DFT results

At the r2SCAN meta-GGA level, ScNi2Ge [Fm-3m] shows a net magnetization of 0.00 μ_B/atom. At the r2SCAN meta-GGA level, Gd₃BiMnTi₃O₁₄ [R3̄m, #166] (remark: the magnetic order is undecided) shows a net magnetization of 1.09 μ_B/atom. At the r2SCAN+rVV10 level, Cd₂ZnAsI₃ [Pm, #6] shows a net magnetization of 0.00 μ_B/atom. At the HSE06+D3 level, RbNaSnSbBr [R3m] shows a net magnetization of 0.00 μ_B/atom.